First-principles data

lutetium(III) sulfide (Ia-3), Fe_Lu; derived from HSE06, and from the study of a defect (r²SCAN, against HSE06's band edges); energy separation between the iron acceptor level and the closer band edge 1.59 eV